r²SCAN+rVV10 gives FeV₂Se₄ (space group I4̄m2) a ΔH_f of -0.77 eV per atom. HSEsol gives Cs₂PdI₂Br₄ (space group P4/mmm) (spin-unpolarized) a ΔH_f of -1.05 eV per atom. PBE gives NaBaPtP (space group Pnma) a ΔH_f of -0.78 eV per atom. r²SCAN gives Ba₄Pa₂O₉ (space group C2) (spin-unpolarized) a ΔH_f of -3.47 eV per atom.